cubic diamond (carbon), Sc<sub>C</sub>, net charge -1 per defect, number density 1 x 10^20/cm^3, scattering by free charge carriers excluded
functional: PBEsol (partly with r²SCAN force constants) + T-matrix and Boltzmann transport
remark: the same calculation in r2SCAN missed its lab check on dopants that give free carriers; from a small supercell, whose images affect the defect strongly
mean phonon scattering rate at 4 THz due solely to defect-induced IFC changes: 7.8 ns⁻¹
mean phonon scattering rate at 6 THz due solely to defect-induced IFC changes: 360 ns⁻¹
mean phonon scattering rate at 8 THz due solely to defect-induced IFC changes: 250 ns⁻¹
mean phonon scattering rate at 12 THz due solely to defect-induced IFC changes: 92 ns⁻¹
mean phonon scattering rate at 16 THz due solely to defect-induced IFC changes: 190 ns⁻¹
mean phonon scattering rate at 24 THz due solely to defect-induced IFC changes: 120 ns⁻¹

2H-aluminum nitride, Ta<sub>Al</sub>, net charge +2 per defect, number density 1 x 10^20/cm^3, scattering by free charge carriers excluded
functional: PBEsol (partly with r²SCAN force constants) + T-matrix and Boltzmann transport
remark: the same calculation in r2SCAN missed its lab check on dopants that give free carriers; the defect's scattering is probably a little low
mean phonon scattering rate at 2 THz due solely to defect-induced IFC changes: 0.49 ns⁻¹
mean phonon scattering rate at 3 THz due solely to defect-induced IFC changes: 2.7 ns⁻¹
mean phonon scattering rate at 4 THz due solely to defect-induced IFC changes: 8.8 ns⁻¹
mean phonon scattering rate at 6 THz due solely to defect-induced IFC changes: 51 ns⁻¹
mean phonon scattering rate at 8 THz due solely to defect-induced IFC changes: 47 ns⁻¹
mean phonon scattering rate at 12 THz due solely to defect-induced IFC changes: 60 ns⁻¹

3C-silicon carbide [F-43m], Ca<sub>Si</sub>, 1 × 10^20 defects per cm^3, each with charge +1 and 3 unpaired electrons, no phonon scattering by free carriers
functional: HSE06 (partly with r²SCAN force constants) + T-matrix and Boltzmann transport
remark: the same calculation in r2SCAN missed its lab check on dopants that give free carriers; the defect's scattering is probably a little low; leaves out scattering by the defect's spin or reorientation; from a small supercell, whose images affect the defect strongly
mean phonon scattering rate at 2 THz due solely to defect-induced IFC changes: 18 ns⁻¹
mean phonon scattering rate at 3 THz due solely to defect-induced IFC changes: 63 ns⁻¹
mean phonon scattering rate at 4 THz due solely to defect-induced IFC changes: 47 ns⁻¹
mean phonon scattering rate at 6 THz due solely to defect-induced IFC changes: 76 ns⁻¹
mean phonon scattering rate at 8 THz due solely to defect-induced IFC changes: 93 ns⁻¹
mean phonon scattering rate at 12 THz due solely to defect-induced IFC changes: 130 ns⁻¹

rock-salt magnesium oxide, As<sub>O</sub>, net charge -1 per defect, number density 1 x 10^20/cm^3, scattering by free charge carriers excluded
functional: PBEsol (partly with r²SCAN force constants) + T-matrix and Boltzmann transport
remark: the same calculation in r2SCAN missed its lab check on dopants that give free carriers; the defect's scattering is probably a little low
mean phonon scattering rate at 2 THz due solely to defect-induced IFC changes: 0.49 ns⁻¹
mean phonon scattering rate at 3 THz due solely to defect-induced IFC changes: 3.7 ns⁻¹
mean phonon scattering rate at 4 THz due solely to defect-induced IFC changes: 25 ns⁻¹
mean phonon scattering rate at 6 THz due solely to defect-induced IFC changes: 410 ns⁻¹
mean phonon scattering rate at 8 THz due solely to defect-induced IFC changes: 170 ns⁻¹
mean phonon scattering rate at 12 THz due solely to defect-induced IFC changes: 280 ns⁻¹

ZnInGaO<sub>4</sub> (indium gallium zinc oxide) [R3m], Nb<sub>In</sub>, ordered cell, defect charge +2, defect density 1e20 cm⁻³, scattering by free carriers not included
functional: r²SCAN + T-matrix and Boltzmann transport
remark: this method missed its lab check on dopants that give free carriers; the defect's scattering is probably a little low; the change in the bonds probably reaches beyond the atoms calculated; the real, disordered material conducts heat much less well
mean phonon scattering rate at 0.5 THz due solely to defect-induced IFC changes: 0.024 ns⁻¹
mean phonon scattering rate at 1 THz due solely to defect-induced IFC changes: 0.32 ns⁻¹
mean phonon scattering rate at 1.5 THz due solely to defect-induced IFC changes: 2.4 ns⁻¹
mean phonon scattering rate at 2 THz due solely to defect-induced IFC changes: 46 ns⁻¹
mean phonon scattering rate at 3 THz due solely to defect-induced IFC changes: 68 ns⁻¹
mean phonon scattering rate at 4 THz due solely to defect-induced IFC changes: 74 ns⁻¹

rutile tin dioxide [P4<sub>2</sub>/mnm], H<sub>i</sub>, net charge +1 per defect, number density 1 x 10^20/cm^3, scattering by free charge carriers excluded
functional: HSE06 (partly with r²SCAN force constants) + T-matrix and Boltzmann transport
remark: the same calculation in r2SCAN missed its lab check on dopants that give free carriers; the defect's scattering is probably a little low
mean phonon scattering rate at 1.5 THz due solely to defect-induced IFC changes: 0.25 ns⁻¹
mean phonon scattering rate at 2 THz due solely to defect-induced IFC changes: 1.0 ns⁻¹
mean phonon scattering rate at 3 THz due solely to defect-induced IFC changes: 11 ns⁻¹
mean phonon scattering rate at 4 THz due solely to defect-induced IFC changes: 21 ns⁻¹
mean phonon scattering rate at 6 THz due solely to defect-induced IFC changes: 28 ns⁻¹
mean phonon scattering rate at 8 THz due solely to defect-induced IFC changes: 41 ns⁻¹

beta-gallium oxide, As<sub>O</sub>, threefold-coordinated O site with two tetrahedral Ga neighbors, -1 charge state, As displaced off-site, free-carrier scattering neglected, defect concentration 1×10²⁰ cm⁻³
functional: r²SCAN + T-matrix and Boltzmann transport
remark: this method missed its lab check on dopants that give free carriers; the defect's scattering is probably a little low; the longest shear waves are probably too slow
mean phonon scattering rate at 1 THz due solely to defect-induced IFC changes: 1.4 ns⁻¹

α-Al2O3 [R-3c], Se on O's site, neutral, 1e20 defects/cm³
functional: r²SCAN + T-matrix and Boltzmann transport
remark: this method missed its lab check
mean phonon scattering rate at 2 THz due solely to defect-induced IFC changes: 0.76 ns⁻¹
mean phonon scattering rate at 3 THz due solely to defect-induced IFC changes: 4.5 ns⁻¹
mean phonon scattering rate at 4 THz due solely to defect-induced IFC changes: 19 ns⁻¹
mean phonon scattering rate at 6 THz due solely to defect-induced IFC changes: 210 ns⁻¹
mean phonon scattering rate at 8 THz due solely to defect-induced IFC changes: 180 ns⁻¹
mean phonon scattering rate at 12 THz due solely to defect-induced IFC changes: 200 ns⁻¹

cubic gallium arsenide, C<sub>As</sub>, net charge -1 per defect, number density 1 x 10^20/cm^3, scattering by free charge carriers excluded
functional: HSE06 (partly with r²SCAN force constants) + T-matrix and Boltzmann transport
remark: the same calculation in r2SCAN missed its lab check on dopants that give free carriers; the defect's scattering is probably a little low
mean phonon scattering rate at 0.5 THz due solely to defect-induced IFC changes: 0.0029 ns⁻¹
mean phonon scattering rate at 1 THz due solely to defect-induced IFC changes: 0.090 ns⁻¹
mean phonon scattering rate at 1.5 THz due solely to defect-induced IFC changes: 0.97 ns⁻¹
mean phonon scattering rate at 2 THz due solely to defect-induced IFC changes: 9.1 ns⁻¹
mean phonon scattering rate at 3 THz due solely to defect-induced IFC changes: 68 ns⁻¹
mean phonon scattering rate at 4 THz due solely to defect-induced IFC changes: 25 ns⁻¹

zinc-blende GeSi [F-43m], Br<sub>Ge</sub>, ordered cell, defect charge +1, defect density 1e20 cm⁻³, scattering by free carriers not included
functional: r²SCAN + T-matrix and Boltzmann transport
remark: this method missed its lab check on dopants that give free carriers; rough, as its electronic state depends on the k-points; the real, disordered material conducts heat much less well; rough, as an atom is too loosely held to be harmonic
mean phonon scattering rate at 0.5 THz due solely to defect-induced IFC changes: 0.075 ns⁻¹
mean phonon scattering rate at 1 THz due solely to defect-induced IFC changes: 1.4 ns⁻¹
mean phonon scattering rate at 1.5 THz due solely to defect-induced IFC changes: 32 ns⁻¹
mean phonon scattering rate at 2 THz due solely to defect-induced IFC changes: 110 ns⁻¹
mean phonon scattering rate at 3 THz due solely to defect-induced IFC changes: 95 ns⁻¹
mean phonon scattering rate at 4 THz due solely to defect-induced IFC changes: 100 ns⁻¹

monoclinic HfO2 [P21/c], Li on Hf's site, charge -3, no free-carrier scattering, 1e20 defects/cm³
functional: PBEsol (partly with r²SCAN force constants) + T-matrix and Boltzmann transport
remark: the same calculation in r2SCAN missed its lab check on dopants that give free carriers; the defect's scattering is probably a little low; the host's anharmonic force constants fit less well than usual; rough, as an atom is too loosely held to be harmonic
mean phonon scattering rate at 1.5 THz due solely to defect-induced IFC changes: 65 ns⁻¹
mean phonon scattering rate at 2 THz due solely to defect-induced IFC changes: 68 ns⁻¹
mean phonon scattering rate at 3 THz due solely to defect-induced IFC changes: 92 ns⁻¹
mean phonon scattering rate at 4 THz due solely to defect-induced IFC changes: 88 ns⁻¹
mean phonon scattering rate at 6 THz due solely to defect-induced IFC changes: 110 ns⁻¹
mean phonon scattering rate at 8 THz due solely to defect-induced IFC changes: 110 ns⁻¹

monoclinic zirconia [P2<sub>1</sub>/c], B<sub>Zr</sub>, 1E20 defects/cm3 of charge -1, B shifted off its lattice site (interstitial-like, adjacent vacancy), phonon scattering by carriers not included
functional: r²SCAN + T-matrix and Boltzmann transport
remark: this method missed its lab check on dopants that give free carriers; the defect's scattering is probably a little low; the host's anharmonic force constants fit less well than usual
mean phonon scattering rate at 1.5 THz due solely to defect-induced IFC changes: 9.0 ns⁻¹
mean phonon scattering rate at 2 THz due solely to defect-induced IFC changes: 36 ns⁻¹
mean phonon scattering rate at 3 THz due solely to defect-induced IFC changes: 150 ns⁻¹
mean phonon scattering rate at 4 THz due solely to defect-induced IFC changes: 150 ns⁻¹
mean phonon scattering rate at 6 THz due solely to defect-induced IFC changes: 170 ns⁻¹
mean phonon scattering rate at 8 THz due solely to defect-induced IFC changes: 200 ns⁻¹